Computed values

HSE06 hybrid DFT run on calcium titanium tin oxide Ca2Ti2SnO8 (C2/m), +3% strain along the [001] axis, no transverse cell relaxation finished: calculated lowest direct bandgap = 4.779 eV, direction-averaged hole mass m_h (harmonic mean) = 2.488 mₑ, longitudinal stress in uniaxial tension (+) or compression (−) = 7.695 GPa